Simulation summary

* BiZr6Ti [No. 148]: mBEEF calculated bandgap 0.00 eV
* CuCaCl6 [No. 148]: PBEsol+DMFT calculated bandgap 0.00 eV
* NbOF2 [No. 123]: PBEsol+DMFT calculated bandgap 0.00 eV
* rock-salt CdS, under 5 GPa: r²SCANh calculated bandgap 1.31 eV [experiment: CdS (phase not stated) at ambient pressure: band gap 2.4 eV (bulk crystal)]
* GdScP2 [R-3m]: PBEsol+SOC calculated bandgap 0.00 eV
* Gd2AgZn [P4/mmm], +1% biaxial strain in the (001) plane: HSE06 calculated bandgap 0.00 eV
* C4H4N8O2 [No. 14], under 3 GPa: HSE06+D3(BJ) calculated bandgap 3.33 eV
* TiO [P-62m]: HSE06 calculated bandgap 0.00 eV
* Fe5Co6Ga [Cmmm], +0.75% shear strain between [001] and [010]: PBEsol calculated bandgap 0.00 eV
* Cu3Al3SeS5 [No. 157], using the Sc3Cu3SeS5 cell parameters: HSE06 calculated bandgap 1.99 eV
* CrTi3Te6 [No. 148]: AM05 calculated bandgap 0.00 eV
* MgTeMoO6 [P21212], +3% biaxial strain in the (001) plane, other dimensions held: DD-r²SCANH calculated bandgap 5.04 eV